Calculated properties

A15 Mo3Ge | HSE12 | density of states within about 0.4 eV of the Fermi level: 0.372 states/eV per atom
Ta3Ba2NaO9 (P-3m1, trigonal) | TASK | density of states within about 0.4 eV of the Fermi level: 0.191 states/eV per atom
AgNa3Ra2Si2S8 (P2, monoclinic) | PET-MAD-S 1.6 (machine-learned potential) (remark: doubtful) | energy of mixing from RaAg2SiS4 and RaNa2SiS4 in the I222 structure: -1.325 meV/atom
CsCl2 (I4/mmm), (110) surface, 10.0 Å film | HSE12s | ionization potential: 6.9 eV